We ran r2SCAN+rVV10 with HSE06 band edges on monolayer SnSe₂ supported on NbS₂ (remark: this method failed a lab check: a barrier's change between two contacts, against spectra) and found that its electron injection barrier is 0.992 eV and its hole injection barrier is 0.443 eV.
When a Co₂Si(001)/LaYO₃(001) Schottky contact is calculated with r2SCAN+rVV10 with HSE06 band edges (remark: this method failed a lab check: a barrier's change between two metals on one substrate), the electron injection barrier is 2.74 eV and the hole injection barrier is 3.61 eV.
We ran r2SCAN with HSE06 band edges on In₂AsP(001) contacted by Os (remark: this method failed a lab check: a barrier's change between two contacts on one III–V crystal; this method failed a lab check: a barrier's change between two nitrides or other such compounds on Si or Ge) and found that its electron injection barrier is -0.02 eV and its hole injection barrier is 0.77 eV.
We ran r2SCAN with HSE06 band edges on Si(100) contacted by Ni₂Si, with interfacial Mg (remark: this method failed its lab check) and found that its electron injection barrier is 0.52 eV and its hole injection barrier is 0.60 eV.
We ran r2SCAN+rVV10 with HSE06 band edges on Co(0001) bonded to polar orthorhombic hafnia-type ZrO₂(110) and found that its electron injection barrier is 2.20 eV.
When a TiC(100)/c-BN(110) Schottky contact is calculated with r2SCAN+rVV10 with HSE06 band edges (remark: this method failed a lab check: a barrier's change between two metals on one substrate), the electron injection barrier is 2.28 eV and the hole injection barrier is 3.51 eV.
We ran r2SCAN with HSE06 band edges on LaB6 on AlN(0001) (remark: this method failed its lab check) and found that its electron injection barrier is 2.21 eV and its hole injection barrier is 3.40 eV.
We ran r2SCAN+rVV10 with HSE06 band edges on monolayer SnSe supported on Ru(101̄0) (remark: the sheet didn't stay whole; this method failed a lab check: a barrier's change between two contacts, against spectra) and found that its electron injection barrier is 0.388 eV and its hole injection barrier is 1.157 eV.
When SiGe(110) contacted by NbB is calculated with r2SCAN with HSE06 band edges (remark: this method failed its lab check), the electron injection barrier is 0.58 eV and the hole injection barrier is 0.45 eV.
When PtSn on AlN(000-1) is calculated with r2SCAN with HSE06 band edges (remark: this method failed its lab check), the electron injection barrier is 3.13 eV and the hole injection barrier is 2.47 eV.
We ran r2SCAN+rVV10 with HSE06 band edges on P42/mnm CoGa3(100) on F-43m AlAs(100) (remark: this method failed a lab check: a barrier's change between two metals on one substrate) and found that its electron injection barrier is 0.90 eV and its hole injection barrier is 1.07 eV.
We ran r2SCAN+rVV10 with HSE06 band edges on a PtSn₂(111)/MgTiO₃(0001) Schottky contact (remark: this method failed a lab check: a barrier's change between two metals on one substrate) and found that its electron injection barrier is 1.36 eV and its hole injection barrier is 3.91 eV.
We ran r2SCAN with HSE06 band edges on 3C-SiC(110) contacted by YNi (remark: this method failed its lab check) and found that its electron injection barrier is 0.47 eV and its hole injection barrier is 1.75 eV.
When Cu(111) bonded to Nb₂O₅(100) is calculated with r2SCAN+rVV10 with HSE06 band edges, the electron injection barrier is 0.36 eV.
When α-FeSi2 on ZnO(0001) is calculated with r2SCAN with HSE06 band edges (remark: this method failed its lab check), the electron injection barrier is -0.22 eV and the hole injection barrier is 2.71 eV.
When Pm-3m TiIr3(110) on F-43m SiGe(110) is calculated with r2SCAN+rVV10 with HSE06 band edges (remark: this method failed a lab check: a barrier's change between two metals on one substrate), the electron injection barrier is 0.81 eV and the hole injection barrier is 0.20 eV.